Computed values

Calculations on lithium nickel vanadate (P4322) (temperature: 300) with r2SCAN+U (remark: without scattering by spins) yield a lattice thermal conductivity in its best direction at 300 K by the Boltzmann equation in r2SCAN+U of 6.71 W/(m K), a mean lattice thermal conductivity with one isotope of each element at 300 K by the Boltzmann equation in r2SCAN+U of 6.54 W/(m K), a lattice thermal conductivity along a at 300 K by the Boltzmann equation in r2SCAN+U of 6.39 W/(m K), a lattice thermal conductivity along b at 300 K by the Boltzmann equation in r2SCAN+U of 6.39 W/(m K) and a lattice thermal conductivity along c at 300 K by the Boltzmann equation in r2SCAN+U of 6.71 W/(m K). With r2SCAN+U, we obtain for Cu2CoB2O6 (P21/c) (remark: without scattering by spins) a lattice thermal conductivity in its best direction at 300 K by the Boltzmann equation in r2SCAN+U of 5.40 W/(m K) and a mean lattice thermal conductivity with one isotope of each element at 300 K by the Boltzmann equation in r2SCAN+U of 4.06 W/(m K). Calculations on karrooite (MgTi2O5) (Cmcm) (temperature: 300) with r2SCAN+U yield a lattice thermal conductivity in its best direction at 300 K by the Boltzmann equation in r2SCAN+U of 11.61 W/(m K), a mean lattice thermal conductivity with one isotope of each element at 300 K by the Boltzmann equation in r2SCAN+U of 10.90 W/(m K), a share of the heat-carrying phonons' scattering that is by four-phonon collisions at 300 K by the Boltzmann equation in r2SCAN+U of 6.9 %, a free path beyond which half of the heat is carried at 300 K by the Boltzmann equation in r2SCAN+U of 66.9 nm, a lattice thermal conductivity along a at 300 K by the Boltzmann equation in r2SCAN+U of 11.61 W/(m K) and a lattice thermal conductivity along b at 300 K by the Boltzmann equation in r2SCAN+U of 10.20 W/(m K). With r2SCAN+U, we obtain for Ni15Ti4O24 (P-3m1) (temperature: 300, grain: 1) (remark: without scattering by spins) a lattice thermal conductivity in its best direction at 300 K by the Boltzmann equation in r2SCAN+U of 15.80 W/(m K), a mean lattice thermal conductivity with one isotope of each element at 300 K by the Boltzmann equation in r2SCAN+U of 15.82 W/(m K), a lattice thermal conductivity along a at 300 K by the Boltzmann equation in r2SCAN+U of 15.80 W/(m K), a lattice thermal conductivity along b at 300 K by the Boltzmann equation in r2SCAN+U of 15.80 W/(m K) and a lattice thermal conductivity along c at 300 K by the Boltzmann equation in r2SCAN+U of 14.74 W/(m K). With r2SCAN+U, we obtain for NiTeO4 (P21/c) (temperature: 300, grain: 20) (remark: without scattering by spins) a lattice thermal conductivity in its best direction at 300 K by the Boltzmann equation in r2SCAN+U of 25.90 W/(m K), a mean lattice thermal conductivity with one isotope of each element at 300 K by the Boltzmann equation in r2SCAN+U of 20.08 W/(m K), a lattice thermal conductivity along a at 300 K by the Boltzmann equation in r2SCAN+U of 15.87 W/(m K), a lattice thermal conductivity along b at 300 K by the Boltzmann equation in r2SCAN+U of 16.92 W/(m K) and a lattice thermal conductivity along c at 300 K by the Boltzmann equation in r2SCAN+U of 24.33 W/(m K). Calculations on Li4Mn3O8 (C2/m) (temperature: 300) with r2SCAN+U (remark: without scattering by spins) yield a lattice thermal conductivity in its best direction at 300 K by the Boltzmann equation in r2SCAN+U of 7.17 W/(m K), a mean lattice thermal conductivity with one isotope of each element at 300 K by the Boltzmann equation in r2SCAN+U of 5.73 W/(m K), a lattice thermal conductivity along a at 300 K by the Boltzmann equation in r2SCAN+U of 7.15 W/(m K), a lattice thermal conductivity along b at 300 K by the Boltzmann equation in r2SCAN+U of 7.09 W/(m K) and a lattice thermal conductivity along c at 300 K by the Boltzmann equation in r2SCAN+U of 4.07 W/(m K). Calculations on manganese aluminate spinel (temperature: 300) with r2SCAN+U (remark: without scattering by spins) yield a lattice thermal conductivity in its best direction at 300 K by the Boltzmann equation in r2SCAN+U of 18.79 W/(m K), a mean lattice thermal conductivity with one isotope of each element at 300 K by the Boltzmann equation in r2SCAN+U of 18.82 W/(m K), a lattice thermal conductivity along a at 300 K by the Boltzmann equation in r2SCAN+U of 18.79 W/(m K), a lattice thermal conductivity along b at 300 K by the Boltzmann equation in r2SCAN+U of 18.79 W/(m K) and a lattice thermal conductivity along c at 300 K by the Boltzmann equation in r2SCAN+U of 18.79 W/(m K). With r2SCAN+U, we obtain for TiGe2O6 (P42/mnm) (temperature: 300) a lattice thermal conductivity in its best direction at 300 K by the Boltzmann equation in r2SCAN+U of 22.96 W/(m K), a mean lattice thermal conductivity with one isotope of each element at 300 K by the Boltzmann equation in r2SCAN+U of 20.18 W/(m K), a share of the heat-carrying phonons' scattering that is by four-phonon collisions at 300 K by the Boltzmann equation in r2SCAN+U of 3.5 %, a free path beyond which half of the heat is carried at 300 K by the Boltzmann equation in r2SCAN+U of 56.3 nm, a lattice thermal conductivity along a at 300 K by the Boltzmann equation in r2SCAN+U of 17.85 W/(m K) and a lattice thermal conductivity along b at 300 K by the Boltzmann equation in r2SCAN+U of 17.85 W/(m K).